DFT results

* polar orthorhombic (Pca21) HfO2 with In on 6.25% of the cation sites and compensating vacancies on 1.56% of the O sites, clamped to the polar phase's (111) plane at +2% biaxial strain, in its own lowest orientation, one quasi-random Hf30In2O63 cell: DFT-PBEsol (remark: not checked against measurements) theoretical bandgap energy (counting any defect levels) 3.53 eV
* polar orthorhombic (Pca21) ZrO2 with Lu on 6.25% of the cation sites and compensating vacancies on 1.56% of the O sites, Zr30Lu2O63 SQS (one configuration), (111) film strained biaxially by +2%, collective polarization reversal, o-t-o path: HSE06 on r2SCAN+rVV10 geometries (remark: the tetragonal structure is distorted) theoretical bandgap energy (at the transition state) 5.23 eV
* AbC–AbbA-stacked parallel van der Waals heterobilayer of GaSe-type AlS on HfS2, atomic planes listed from the bottom, A/B/C for anions, layers strained to share one in-plane unit cell: HSE06 on r2SCAN+rVV10 geometries (remark: not checked against measurements) theoretical bandgap energy 1.67 eV
* polar orthorhombic (Pca21) ZrO2 with Sc on 12.5% of the cation sites and compensating vacancies on 3.12% of the O sites, (001) growth plane, 0% biaxial strain, disorder represented by a single quasi-random Zr28Sc4O62 supercell: DFT-PBEsol (remark: not checked against measurements) theoretical bandgap energy (counting any defect levels) 3.60 eV